adsorbed CH₃C on Al/Cu-terminated θ-CuAl₂(101) (supercell area of 1.41 nm²) was studied in optB88-vdW//rev-vdW-DF2 (remark: not checked against measurements), where its mean energy of formation per adsorbate from CH₄(g) and H₂(g) at 0.7 per nm² equals 2.39 eV.
A Si atom (in SiH3; bonded to 3 H, and to O of the surface) of the adsorbed product of the step O-H* + SiH3(NiPr2) → O-SiH3* + HNiPr2 on hydroxylated (1̄11) surface of monoclinic HfO₂ (2.3 terminal OH/nm², 2.3 bridging OH/nm², 2.3 H₂O/nm²) (surface concentration Γ = 0.76 nm⁻²) was studied in r²SCAN ΔSCF on r²SCAN+rVV10 geometries (remark: not checked against measurements; the product may have lower forms), where its Si 2p3/2 XPS chemical shift vs. the Si atom bonded to 3 H and N in the free SiH₃(NiPr₂) molecule equals -0.30 eV, its initial-state part of the Si 2p3/2 binding-energy shift relative to Si bonded to 3 H and N in gas-phase SiH₃(NiPr₂) equals 0.75 eV and its ΔBE_final(Si 2p3/2) vs. gas-phase SiH₃(NiPr₂), Si with 3 H and N neighbours equals -1.05 eV.
The band of the symmetric Si-C stretch of CH3 bonded to Si (one mode per cell) on amorphous SiO2 with 4.1 Si-CH3 per nm² (1.5 nm² surface cell) was studied in rev-vdW-DF2 (remark: one small patch, and a learned potential made the glass), where its average length of the bonds undergoing the stretching vibration equals 1.855 Å.
Dy-doped wurtzite AlN with Dy on 25% of cation sites (fully relaxed, single Al₃₆Dy₁₂N₄₈ SQS) was studied in HSE06 on r²SCAN+rVV10 geometries (remark: this method missed its lab check; 4f levels left out), where its calculated bandgap (counting any defect levels) equals 4.1 eV.
Within r²SCAN-D4/SMD//B3LYP-D4, the aqueous-phase reaction of the OH⁻ anion with the cyclic silicon nitride cluster SiF₂NH(SiH₂NH) that breaks the Si–N bond of SiF₂-NH (explicit solvation by 3 further H2O, 1 mol dm⁻³ etchant, by an associative mechanism) (remark: this method missed its lab check; ωB97M-V's Si-N barriers are far below those from measured etch rates) is found to have an effective activation Gibbs energy at 25 °C (maximum rise above the lowest preceding minimum, reactants included) of 33.3 kJ/mol and a log10 of the Eyring rate constant per bond (s⁻¹) at 25 °C and 1 M etchant of 7.0.
Within PBEsol ΔSCF on HSE06+D3(BJ) geometries, an O atom (bonded to 2 Hf at 1.92 to 1.98 Å with an angle of 116°; 2.4 Å from the defect's centre; 1.2 Å into the amorphous HfO2 from the interface) at an O vacancy (charge +1; spin moment 1 μB; 3.2 Å into the amorphous HfO2 from the interface) in a stack of a-HfO₂/1L-WS₂ heterostructure (remark: atoms' shifts narrowly missed their lab check; one small model of the interface; the mean of any spin-split line) is found to have a ΔEB(O 1s) referenced to the average line position inside the a-HfO₂ layer without the defect of -0.44 eV.
Within HSE06 hybrid DFT, a Bi substitutional on Si (Bi(Si)) in sinoite (Si₂N₂O) (charge -2, spin 1/2, about C1 symmetry, nucleus: O with 1 Si at 1.60 Å and 1 Bi at 2.08 Å, 2.08 Å from the atom with the most spin) (remark: this charge is never the stable one) is found to have a ¹⁷O HFC principal value Aii (lowest in magnitude) of 4.91 MHz, an oxygen-17 hyperfine interaction tensor eigenvalue with the middle absolute value of 7.37 MHz, a largest-magnitude principal value of the ¹⁷O hyperfine tensor of -11.4 MHz and an A_iso^core(¹⁷O) of 2.93 MHz.
Within r²SCAN on HSE06 geometries, P on the In site next to a vacancy on the In sublattice (P(In)–V(In)) in cubic InP (F4̄3m, No. 216) (charge 0, spin 1/2, about Cs symmetry, nucleus: P with 3 In at 2.51 to 2.53 Å, 3.92 Å from the atom with the most spin, mean of 2 alike) (remark: a lower, rearranged state exists; the isotropic part lacks core polarization) is found to have a ³¹P isotropic hyperfine interaction a_iso of 92.3 MHz and a dipolar ³¹P hyperfine coupling T (A∥ = A_iso + 2T) of 8.23 MHz.
A C atom (bonded to 3 H and C; one of 9 alike) of intact adsorbed Ta(NtBu)(NEt2)3 on clean NiSi(010) (Pnma setting, b the shortest axis) (surface concentration Γ = 0.44 nm⁻²) was studied in r²SCAN on r²SCAN+rVV10 geometries (remark: the thin slab distorts; the surface is metastable, as it has a lower form), where its ground-state Bader charge of C equals -0.03 e, its final-state Bader charge of C, including the core-hole charge equals -1.11 e, its Bader electrons gained by the adsorbate upon core-hole creation (overestimates the charge transfer) equals 0.37 and its full span of initial-state C 1s XPS shifts within the set of like atoms (highest − lowest) equals 0.48 eV.
Within harmonic transition-state theory on r²SCAN+rVV10//rev-vdW-DF2, the elementary reaction CH₂NH₂* → CH₂* + NH₂* on the Sc–Si termination of ScSi(010) (indices for a cell with c < a < b) (remark: the same calculation in rev-vdW-DF2 missed its lab check on barriers) is found to have a log₁₀ of the forward rate constant kf (s⁻¹) at 200 °C of 1.5, a log₁₀ of the forward rate constant kf (s⁻¹) at 300 °C of 3.7, a log₁₀ of the forward rate constant kf (s⁻¹) at 400 °C of 5.2 and a log10 of the backward rate constant in site⁻¹ s⁻¹ at 300 °C and unit coverages of -3.1.
A surface Al atom (bonded to 3 Al, and to C and Zn of the adsorbate; 1.7 Å above the adsorbate-free surface's top heavy atom) beside the adsorbed product of the step ZnEt* → Zn* + Et* (earlier: ZnEt2 dissociates at its bond to Et) on adsorbate-free Al (111) facet (surface concentration Γ = 0.91 nm⁻²) was studied in r²SCAN+rVV10 (remark: the product may have lower forms), where its length of the shortest aluminum–aluminum bond equals 2.58 Å, its largest bonded Al–Al distance equals 2.97 Å, its distance from surface Al to the bonded C atom of the adsorbate equals 1.97 Å and its distance from surface Al to the bonded Zn atom of the adsorbate equals 2.49 Å.
Within rev-vdW-DF2, the reaction CoI* → Co* + I* on Co/Si-terminated CoSi2(110) is found to have a Co-I separation at the saddle point for the dissociating bond of 3.72 Å, a modulus of the imaginary harmonic frequency of the transition structure on a rigid slab of 21 1/cm, a Bader charge on the adsorbate in the transition state (net) of -0.54 e and a ΔZPE‡ (forward) of 0.00 eV.
Within LC-ωPBE-D3(BJ)/SMD//B3LYP-D4, aqueous-phase HF attack cleaving the B–O linkage of a B(OH)₂-OSi(OH)₃ cluster representing borosilicate glass (explicit solvation by 4 further H2O, 1 mol dm⁻³ etchant, by an associative mechanism) (remark: this method missed its lab check; the change with temperature is unreliable) is found to have a log10 of the Eyring rate constant per bond (s⁻¹) at 80 °C and 1 M etchant of 3.1.
Within BEEF-vdW on rev-vdW-DF2 geometries, an ordered monolayer of the alkyne C20H38 (Si-H* + R-C≡CH → Si-CH=CHR*, R = octadecyl) on H/Si(110) (1 ML, on-top sites) (3.19 molecules/nm², 2 per cell) (remark: not checked against measurements) is found to have a monolayer formation energy per molecule from the uncoated substrate and the vapor (negative values favorable) of -3.05 eV.
CF4 adsorbed on Ir(100) was studied in rev-vdW-DF2 (remark: this method missed its lab check on binding energies), where its harmonic-oscillator adsorption free energy at 10 Pa, 200 °C equals 0.89 eV, its harmonic-oscillator adsorption free energy at 10 Pa, 300 °C equals 1.09 eV and its harmonic-oscillator adsorption free energy at 10 Pa, 400 °C equals 1.29 eV.
Within r2SCAN meta-GGA, an O atom (bonded to 2 Ga and 1 Zn; 3.21 Å from the defect) at interstitial H (charge -1; as a hydroxyl; nearest metals Ga at 2.4 Å, Ga at 2.6 Å, Zn at 2.7 Å, Ga at 2.8 Å and Ga at 2.8 Å) in amorphous gallium zinc oxide with an atomic Ga:Zn ratio of 1:1 (remark: such values missed their lab check; a learned potential made the glass; metals trap two of the electrons) is found to have a ¹⁷O NMR quadrupolar coupling parameter C_Q of 5.82 MHz and an electric-field-gradient (EFG) asymmetry η of 0.61.
Within r²SCAN+rVV10, the reaction Pd(PEt3)* + PEt3(g) → Pd(PEt3)2* at a top Pd atom (originally bonded to 4 Cl) on alpha-PdCl₂(110) (1.55 nm² supercell) (remark: not checked against measurements) is found to have a reaction energy for uptake of the ligand of -1.94 eV.
the reaction cyclo[CCCHCHCH]* → CHCHCHCC* on Hf/N-terminated HfN(100) was studied in optB88-vdW//rev-vdW-DF2 (remark: the same calculation in rev-vdW-DF2 missed its lab check; the saddle has no imaginary mode on a rigid slab; the barrier may be too low, as DFT didn't follow the whole path), where its activation energy (Ea) relative to the adsorbed reactant state equals 1.13 eV.
Within r2SCAN meta-GGA, an O atom (bonded to 1 Ga and 2 Zn; 1.96 Å from the defect) at an O vacancy (charge +2; the missing O was bonded to 2 Ga and 1 Zn; nearest metals Ga at 1.9 Å, Ga at 2.0 Å, Zn at 2.0 Å, Zn at 3.2 Å and Ga at 3.3 Å) in amorphous gallium zinc oxide with an atomic Ga:Zn ratio of 2:1 (remark: such values missed their lab check; a learned potential made the glass; includes a lasting rearrangement of the glass) is found to have a ¹⁷O NMR quadrupolar coupling parameter C_Q of 5.40 MHz and an electric-field-gradient (EFG) asymmetry η of 0.40.
A recoiling Sb atom in GaSb (F-43m) (bonded to 4 Ga, 144-atom cell at 0 K, kicked about 3° off [111], 68° from pointing at a bonded neighbour, on a line that passes 2.3 Å from the Ga atom 4.5 Å ahead, one trajectory after a recoil of 11.9 eV) was studied in r²SCAN molecular dynamics, where its PKA kinetic energy at t = 7.8 fs equals 11.49 eV, its PKA kinetic energy at t = 10.44 fs equals 11.24 eV, its PKA kinetic energy at t = 15.8 fs equals 10.67 eV, its PKA kinetic energy at t = 24.12 fs equals 9.87 eV, its PKA kinetic energy at t = 35.7 fs equals 8.95 eV and its PKA kinetic energy at t = 51.2 fs equals 7.16 eV.
Within r²SCAN+rVV10, antipolar Pbca ZrO₂ co-doped with 3.12% Sc on the cation sublattice and 1.56% H on the anion sublattice (fully relaxed, single Zr₃₁ScO₆₃H SQS) (remark: not checked against measurements) is found to have a pseudocubic short-axis length of 5.031 Å, an intermediate-length cell edge in the pseudocubic setting of 5.085 Å and a longest cell edge in the pseudocubic setting of 5.255 Å.
Within HSE06 hybrid DFT, an Al substitutional on Ga next to a Zn substitutional on Ga (Al(Ga)–Zn(Ga)) in β-Ga₂O₃ (C2/m, No. 12) (charge 0, spin 1/2, on the Ga site with 4 O at a mean 1.84 Å and the Ga site with 6 O at a mean 2.00 Å, about C1 symmetry, nucleus: Zn with 4 O at 1.89 to 2.03 Å, part of the defect, 2.03 Å from the atom with the most spin) (remark: the isotropic part lacks core polarization) is found to have a ⁶⁷Zn principal hyperfine coupling constant (smallest in magnitude) of -8.85 MHz, a ⁶⁷Zn principal hyperfine coupling constant (intermediate in magnitude) of -9.47 MHz and a principal component of A(⁶⁷Zn) with the largest absolute value of -12.8 MHz.
A freestanding nanowire (growth direction [010], diameter 1.05 nm) of Ni₂Si (Pnma, No. 62) (wire stoichiometry Ni₂₀Si₁₀, 30 atoms in the 1D unit cell, temperature 300 K, axial current flow) was studied in RPBE on rescaled r²SCAN geometries (remark: not checked against measurements; functionals differ widely on its moments; its moments gain little, and may vanish with more k-points), where its ballistic conductance at -0.2 eV relative to the Fermi level equals 6.14 G₀, its ballistic conductance at -0.1 eV relative to the Fermi level equals 6.80 G₀, its ballistic conductance at +0.1 eV relative to the Fermi level equals 6.16 G₀ and its ballistic conductance at +0.2 eV relative to the Fermi level equals 8.11 G₀.
Within ωB97M-V/SMD//B3LYP-D4 with 12 explicit outer waters, the aqueous equilibrium [Fe(C2H8N2)(H2O)4]²⁺ ⇌ [Fe(C2H8N2)(OH)(H2O)3]⁺ + H⁺ (ligand, in any protonation state: ethylenediamine) (remark: this method missed its lab check; the method's mean absolute error on like measurements is 1.6 log units) is found to have a dissociation constant (pKa, 25 °C) of 8.0 and a standard free energy of reaction (ΔG°_r, 25 °C) of 45.6 kJ/mol.